When the recoil ejection of Br from the surface of (110)-oriented aluminum with 1.1 × 10¹⁴ bromine atoms/cm² added to its bare surface (kick along the outward normal to the Br atom, which has 1 Br-Al bond to the surface and is outermost, 0.90 nm² cell at 0 K, one trajectory after a recoil of 3.392 eV, the departing fragment being the kicked atoms with any ligands that hung on them, less any that have broken away) is calculated with r²SCAN molecular dynamics, the Δz of the departing fragment at 21.43 fs is 0.58 Å, the Δz of the departing fragment at 40.32 fs is 1.02 Å, the Δz of the departing fragment at 67.59 fs is 1.51 Å, the Δz of the departing fragment at 121.31 fs is 2.01 Å, the Δz of the departing fragment at 156.3 fs is 2.50 Å and the Δz of the departing fragment at 210.84 fs is 3.01 Å.
When the recoil ejection of HfCl from the surface of initially bare monoclinic HfO2(-111), then modified (added HCl: 3.1 per nm²) (kick along the outward normal to the group HfCl as a whole, which has 5 Hf-O bonds to the surface and whose Hf lies 2.47 Å below the highest atom, 1.31 nm² cell at 0 K, one trajectory after a recoil of 25.35 eV, the departing fragment being the kicked atoms with any ligands that hung on them, less any that have broken away) is calculated with r²SCAN molecular dynamics, the Δz of the departing fragment at 98.8 fs is 3.51 Å, the Δz of the departing fragment at 119.8 fs is 4.01 Å, the Δz of the departing fragment at 143.8 fs is 4.52 Å, the Δz of the departing fragment at 173.8 fs is 5.02 Å, the Δz of the departing fragment at 205.3 fs is 5.51 Å and the Δz of the departing fragment at 238.3 fs is 6.01 Å.